First-principles data

DFT (LDA) gives PbMnTe2 (C2/m) (keeping the CaMnTe2 lattice) a net moment of 0.00 μB per atom.